DFT results

According to HSE06 on r2SCAN geometries, an In atom (neighbours O at 2.07, 2.13, 2.14, 2.17 and 2.34 Å; nearest metal Ga at 3.28 Å; 5.01 Å from the defect) at an O vacancy (charge +1; the missing O was bonded to 1 In and 3 Zn; nearest metals Zn at 1.9 Å, Zn at 2.1 Å, In at 2.1 Å, Zn at 2.5 Å and Ga at 3.3 Å) in amorphous InGaZnO4 (remark: not checked against measurements; a learned potential made the glass; it may ionize in a larger cell; this method's Ga and In couplings were 30 to 70% too small in two measured radicals; the isotropic part lacks core polarization; this form is never the stable one in HSE06) has an A_iso(¹¹⁵In) of 142 MHz, a principal value of A(¹¹⁵In) with the smallest magnitude of 139 MHz, a principal ¹¹⁵In hyperfine coupling constant of intermediate magnitude of 140 MHz and a ¹¹⁵In A-tensor principal value (largest by absolute value) of 146 MHz.